When K3LuBr6 (space group C2/m) is calculated with r2SCAN, the mean atomic volume is 36.7 Å^3/atom.
When Zr3SSe5 (space group P3m1) (+1% biaxial strain in the (0001) plane) is calculated with r²SCAN+D3(BJ), the lattice parameter along the a axis is 3.806 angstrom, the lattice parameter c is 18.26 angstrom, the density is 5.077 g/cm³, the mean nearest-neighbour (NN) spacing is 2.669 angstrom, the shortest Zr–neighbor distance in the first coordination shell is 2.577 angstrom and the largest Zr–ligand distance in the first coordination shell is 2.709 angstrom.
When 3R-NbS2 is calculated with optB88-vdW, the mean atomic volume is 19.9 Å^3/atom.
When MgScIrPt (space group F-43m) is calculated with mBEEF, the heat of formation is -0.94 eV/atom.